Calculated properties

DFT (PBEsol) gives Mo substituting for Si at the coincidence interface of tetragonal WSi2(110) with Ti-terminated TiN(111) (one solute atom per 0.71 nm², matched at 4:9 surface cells, rotated by 0.2°, TiN strained by 1.2% and 0.4%) (remark: the same calculation in r2SCAN missed its lab check; an idealized interface, with no sites tried inside the TiN; the conductor would break within itself first) a Rice-Wang change in the work of separation per solute atom (negative if embrittling) (solute on the WSi2 fracture surface) of -0.91 eV.
LAK on r²SCAN geometries gives ZnSe:Ga (F-43m, N_Ga = 3.4×10²⁰ cm⁻³, 1.56% of Zn sites) (without spin-orbit coupling, periodic arrangement of neutral dopant atoms, undoped bulk r2SCAN cell dimensions) (remark: not checked against measurements; its carriers are neither clearly free nor bound) a magnetic moment per dopant of 0.78 μB, a magnetic moment on Ga of 0.22 μB and a magnetic moment on Ga's neighbors of 0.22 μB.
PBEsol ΔSCF on r²SCAN geometries gives Al_Ge-F_O in alpha-quartz GeO2 (No. 152) (charge 0, atom: F with 1 Ge at 1.82 Å and 1 Al at 1.87 Å, part of the defect) (remark: such values missed their lab check, which had only other elements) a core-level F 1s binding-energy shift (relative to F on O's site at charge +1) of -0.58 eV.
rev-vdW-DF2 predicts that an ordered monolayer of C6H6O (R-OH → RO* + ½ H2, R = phenyl) on bare Ni(111) substrate (molecular coverage 3.21 nm⁻², 1 per periodic cell) (remark: this kind of calculation missed its lab check; such changes were mostly too negative) has a change in work function on coating of -1.48 eV.
RPBE ΔSCF on r²SCAN+rVV10 geometries gives a surface Ta atom (bonded to H and 3 N, and to C and Si of the adsorbate; 0.1 Å above the adsorbate-free surface's top heavy atom) beside reacted SiMe2(NMe2)2 (split into C4H12NSi (on Ta) and C2H6N (on Ta)) on bare θ-TaN(0001), ending in Ta (coverage 1.12 × 10¹⁴ cm⁻²) (remark: its lab check passed, but had no case like this; the surface is metastable, as it has a lower form; other products may be lower) a core-level Ta 4f7/2 binding-energy shift (relative to the substrate's own line) of -0.69 eV.
G0W0@ωB97X-D3(BJ)//ωB97X-D3(BJ) predicts that gaseous Si(OMe)3(OPh) (name: trimethoxy(phenoxy)silane) has a binding energy of occupied level 1 (counted from the highest, with levels of like energy grouped) of 8.5 eV, a binding energy of occupied level 2 (counted from the highest, with levels of like energy grouped) of 9.2 eV, a binding energy of occupied level 3 (counted from the highest, with levels of like energy grouped) of 11.0 eV, a binding energy of occupied level 4 (counted from the highest, with levels of like energy grouped) of 11.4 eV, a binding energy of occupied level 5 (counted from the highest, with levels of like energy grouped) of 11.8 eV and a binding energy of occupied level 6 (counted from the highest, with levels of like energy grouped) of 12.0 eV.
r²SCAN+rVV10 gives a Rh_Sb center in orthorhombic Sb2Se3 (Wyckoff 4c, CN = 5 (Se), d_avg = 2.84 Å) (remark: the spin is unsure) a unpaired electrons (charge +2) of 0.0, a unpaired electrons (charge 0) of 0.0 and a unpaired electrons (charge -4) of 0.0.
LAK on r²SCAN geometries predicts that an In atom (bonded to 6 O; 3.62 Å from the defect) at interstitial H (charge -1; as a hydroxyl; nearest metals Zn at 2.4 Å, In at 2.5 Å, In at 2.5 Å, Ga at 2.7 Å and Ga at 2.7 Å) in amorphous InGaZnO_x (In/Ga/Zn molar ratio 2/3/1) (remark: such values missed their lab check, which had only other elements; a learned potential made the glass; metals trap two of the electrons, and in HSE06 such forms are almost never as stable as charge +1; the sign means little, as η is near 1) has a quadrupole coupling C_Q of ¹¹⁵In of 104 MHz.
PBE0-D3(BJ) on r²SCAN+rVV10 geometries gives the reaction Si-N + H2 → Si-H + H-N of one molecule with one Si-N bond in Hf2Si2O5N2 in non-crystalline form (cleavage of one 1.71 Å bond selected for a low-lying TS, attacked Si coordinated to 2 O and 2 N, departing N to 1 Si and 3 Hf at 84°, 123° and 134° relative to the cleaved bond) (remark: a learned potential made the glass) a computed gap of the cell at Γ (before the molecule comes) of 4.85 eV and a computed gap of the cell at Γ (with the molecule beside it, before it reacts) of 4.87 eV.
ωB97X-D3(BJ) gives the activated complex of the bimolecular gas-phase abstraction in which GeH4 and CF3 react to form GeH3 and CHF3 (doublet PES) a magnitude of the imaginary frequency of 482 cm-1, a total Hirshfeld charge on the first reactant's atoms of 0.03 e and a net spin population on the first reactant's atoms of 0.30.
PBEsol on HSE06 geometries predicts that Ga on Hf's site next to interstitial H in HfZrO4 (Pc) (polar orthorhombic phase, Hf and Zr in alternate (001) planes, charge -1, spin 1/2, about C1 symmetry, nucleus: Hf with 7 O at 2.05 to 2.25 Å, 3.39 Å from the atom with the most spin) (remark: this charge is never the stable one) has a net spin on the atom (in its Voronoi cell) of 0.004 electrons.
CCSD(T)//ωB97X-D3(BJ) gives the gas-phase dissociation HfF4(C2H4) → HfF3(C2H4) + F (remark: not checked against measurements) a bond dissociation energy at 0 K of 6.22 eV.